{"compound": "monoclinic HfO2", "system": "point defect Ru_{i}, charge +3, spin 1/2, about Ci symmetry, nucleus: Hf with 7 O at 2.03 to 2.28 Å and 1 Ru at 2.58 Å, 2.58 Å from the atom with the most spin, mean of 2 alike", "method": "r2SCAN on HSE06 geometries", "remark": "hardly checked against measurements for such a metal; the isotropic part lacks core polarization", "¹⁷⁷Hf isotropic hyperfine parameter a_iso [MHz]": -3.71, "dipolar ¹⁷⁷Hf hyperfine coupling constant T (A∥ = a_iso + 2T) [MHz]": 0.23}